[r2SCAN meta-GGA] CuAu-type GaInAs2: theoretical band gap = 0.30 eV; vs measured: Ga0.5In0.5As (alloy, F-43m): band gap = 0.75 eV
[GGA-PBE] monoclinic PbGeCO6 in P2, under 2.5 GPa (remark: doubtful): theoretical smallest direct gap = 1.062 eV